First-principles data

| Compound | Symmetry | Theory | Remark | Bulk over shear modulus | Longitudinal sound speed [km/s] | Transverse sound speed [km/s] | Mean sound speed [km/s] | Debye temperature [K] | Minimum lattice thermal conductivity [W/(m K)] |
|---|---|---|---|---|---|---|---|---|---|
| Sr9Sn3O2 | P-3m1 | DFT (r2SCAN) | - | 1.19 | 4.23 | 2.66 | 2.93 | 279 | 0.54 |
| orthorhombic La4InSi3 | Pmm2, #25 | DFT (r2SCAN) | metallic, and in good metals electrons carry most of the heat | 1.64 | 4.52 | 2.62 | 2.91 | 286 | 0.59 |
| monoclinic LaRuSn | C2/m, #12 | DFT (r2SCAN) | metallic, and in good metals electrons carry most of the heat | 2.07 | 3.89 | 2.11 | 2.35 | 242 | 0.54 |
| monoclinic Ba2Fe2Ti4O13 | C2/m, #12 | r²SCAN+U | - | 2.08 | 6.94 | 3.75 | 4.19 | 533 | 1.5 |
| monoclinic BaTi2O5 | C2, #5 | DFT (r2SCAN) | - | 1.87 | 6.66 | 3.72 | 4.14 | 528 | 1.4 |
| VBSe3 | R-3 | r²SCAN+rVV10 | metallic, and in good metals electrons carry most of the heat | 1.87 | 3.94 | 2.20 | 2.45 | 275 | 0.66 |
| Sr2CuAs2 | C2/m | r²SCAN+rVV10 | - | 1.53 | 4.47 | 2.64 | 2.93 | 299 | 0.64 |
| monoclinic Fe4Rh3Pt2 | C2/m, #12 | DFT (r2SCAN) | metallic, and in good metals electrons carry most of the heat | 3.28 | 4.96 | 2.31 | 2.60 | 323 | 0.93 |
| tetragonal La2Au4ZnGe3 | P-4m2, #115 | DFT (r2SCAN) | metallic, and in good metals electrons carry most of the heat | 2.68 | 3.76 | 1.88 | 2.10 | 228 | 0.55 |
| orthorhombic Zr3Pd3Zn2Al | Amm2, #38 | DFT (r2SCAN) | metallic, and in good metals electrons carry most of the heat | 3.17 | 5.03 | 2.37 | 2.67 | 306 | 0.81 |
| triclinic AgRu2(P2O7)2 | P-1, #2 | DFT (r2SCAN) | - | 2.19 | 5.36 | 2.86 | 3.19 | 412 | 1.2 |
| Hf2MoO6 | P-1 | r²SCAN+U | - | 2.09 | 6.58 | 3.56 | 3.97 | 529 | 1.5 |
| NiAs-type NiTe | - | DFT (r2SCAN) | metallic, and in good metals electrons carry most of the heat | 1.55 | 3.45 | 2.03 | 2.25 | 254 | 0.60 |
| orthorhombic SrMg2Zn6 | Immm, #71 | DFT (r2SCAN) | metallic, and in good metals electrons carry most of the heat | 2.26 | 3.68 | 1.94 | 2.17 | 237 | 0.56 |
| Pb2(HF2)(PF6)F2 | P-1 | r²SCAN+rVV10 | - | 2.27 | 3.43 | 1.81 | 2.02 | 258 | 0.72 |
| cubic Ba4TiP4 | P-43n, #218 | r²SCAN+rVV10 | - | 2.28 | 4.14 | 2.18 | 2.44 | 229 | 0.47 |
| Sr8P5Te | I-4 | r²SCAN+rVV10 | metallic, and in good metals electrons carry most of the heat | 1.72 | 4.36 | 2.49 | 2.77 | 268 | 0.55 |
| monoclinic C12H13BN8 | P21, #4 | r²SCAN+rVV10 | - | 1.93 | 4.06 | 2.25 | 2.51 | 355 | 1.1 |
| BaAuAl2Sn | I4mm | DFT (r2SCAN) | metallic, and in good metals electrons carry most of the heat | 1.83 | 3.93 | 2.21 | 2.46 | 252 | 0.55 |
| Cu2ZrSe2S | C2/m | DFT (r2SCAN) | - | 2.24 | 3.83 | 2.03 | 2.26 | 245 | 0.58 |
| orthorhombic Ni3Cu | Pmm2, #25 | DFT (r2SCAN) | metallic, and in good metals electrons carry most of the heat | 2.55 | 5.75 | 2.92 | 3.27 | 441 | 1.3 |
| tetragonal Ba2AgAu4Zn3 | P-4m2, #115 | DFT (r2SCAN) | metallic, and in good metals electrons carry most of the heat | 4.14 | 2.98 | 1.27 | 1.44 | 150 | 0.38 |
| tetragonal CaLa2Bi2 | P4/mbm, #127 | r²SCAN+rVV10 | metallic, and in good metals electrons carry most of the heat | 1.54 | 3.60 | 2.12 | 2.35 | 217 | 0.42 |
| triclinic CrW3(PO4)6 | P1, #1 | r²SCAN+U | - | 1.48 | 5.24 | 3.13 | 3.46 | 432 | 1.1 |